DFT results

Mo1 Se2 Te6 W3 (No. 156) (+1.2% [1-100] uniaxial strain) was studied in optB88-vdW, where its computed smallest direct gap equals 0.275 eV. CrSi2 (P6422) was studied in PBEsol, where its computed smallest direct gap equals 0.530 eV. In experiments on CrSi2 (P6422), the smallest direct gap is 0.67 eV (optical absorption). Within HSEsol, MgCd3SeTe3 (P3m1) (+1.5% uniaxial strain along [11-20]) is found to have a computed smallest direct gap of 1.322 eV, a strain energy per atom of 0.918 meV per atom and a σ (uniaxial, tension positive) of 0.605 GPa. Within HISS, O4 Rh1 Sc1 Zn1 (No. 74) (under biaxial strain of +1.5% in the (100) plane) is found to have a computed smallest direct gap of 3.657 eV. Cd4 Mg1 S4 Se1 (No. 160) (under biaxial strain of +2.4% in the (11-20) plane) was studied in DSH, where its computed smallest direct gap equals 2.112 eV. LiCdSb (F-43m) was studied in revPBE0, where its computed smallest direct gap equals 1.634 eV. Within LDA, B4PAs2Sb (Pmm2) (+1% biaxial strain in the (100) plane, other dimensions held) is found to have a computed smallest direct gap of 0.756 eV. Within DD-RSH-CAM, Pb3Zn2Se5 (R3m) (-1% biaxial strain in the (0001) plane) is found to have a computed smallest direct gap of 1.397 eV. Cl4 Mg1 Rb2 (No. 139) was studied in B3LYP, where its computed smallest direct gap equals 6.765 eV. Ca3 N2 (No. 164) (under biaxial strain of +2.4% in the (10-10) plane) was studied in HSE06, where its computed smallest direct gap equals 2.715 eV, its strain energy per atom equals 3.130 meV per atom and its mean biaxial stress (tension positive) equals 1.270 GPa. Experimentally, unstrained Ca3 N2 (α, anti-bixbyite, Ia-3) has a band gap of 1.55 eV. Within LMBJ, Al4 C1 O4 (No. 36) (+2% strain along the [010] axis, no transverse cell relaxation) is found to have a computed smallest direct gap of 5.739 eV. Within HSE06, K4IClBr2 (I-4) is found to have a computed smallest direct gap of 4.911 eV.